TaSiP, thin film exposing the (100) face, ca. 8 Å thick, in the ordered crystal's own setting, outermost Ta sites occupied by Nb | mBEEF | electron work function 4.76 eV
YSc5P6 (C2/m), (010) surface, 11.3 Å film | N12 | electron work function 3.94 eV
InRh8 (#139), (100) surface plane, 8.1 Å thick film | r2SCAN+rVV10 | electron work function 4.39 eV
Rh2Mg, thin film exposing the (10-10) face, thickness ≈ 13 Å | DFT (PBEsol) | electron work function 4.14 eV
Fe6Co, (11-20) film, about 10 Å thick ({321} on the underlying cubic axes), with Ru for the outermost Fe | r2SCAN meta-GGA | electron work function 4.62 eV
Y6N5F, thin film exposing the (010) face, ~10 Å thick ({110} of the parent cubic lattice), outermost Y replaced by In | r2SCAN meta-GGA | electron work function 4.32 eV
Mo6Ti (#69), (010) surface plane, 11.1 Å thick film | DFT (PBEsol) | electron work function 4.65 eV
CuY6Se3S2 (#12), (010) surface plane, 11.9 Å thick film | r2SCAN meta-GGA | electron work function 2.59 eV
V10Mn (C2/m), (001) surface, 9.7 Å film | HSE06 hybrid DFT | electron work function 3.91 eV
CuUO4 (#14), (001) surface plane, 11.4 Å thick film | r2SCAN meta-GGA | electron work function 4.89 eV
Y2LaMg5 (#139), (100) surface plane, 5.3 Å thick film | HSE06 hybrid DFT | electron work function 3.34 eV
Nb2Ni3Si (P63/mmc), (10-10) surface, 4.2 Å film | vdW-DF3-opt2 | electron work function 4.36 eV
NiYP2 (#119), (100) surface plane, 7.5 Å thick film | HSE06 hybrid DFT | electron work function 3.87 eV
FeBaP (#129), (100) surface plane, 13.3 Å thick film | r2SCAN meta-GGA | electron work function 2.62 eV
Zr2TaC2N (P3m1), (11-20) surface, 4.8 Å film | r2SCAN meta-GGA | electron work function 3.43 eV
ScO (R-3m), (11-20) surface, 8.2 Å film | DFT (PBEsol) | electron work function 2.76 eV